Simulation summary

Crystal & Space group & Case & Functional & Theoretical band-gap energy [eV] \\
\hline
Ga₃PAs₂ & P3m1 & (0001) in-plane biaxial strain of +1.5% & PBE0@PBE & 1.67 \\